Calculated properties

## TaSiC₂ [P4̄m2, No. 115]
DFT (PBE) results
remark: doubtful: the cell and its end members may not have kept one structure
mixing enthalpy with respect to F4̄3m SiC and F4̄3m TaC: 377.4 meV/atom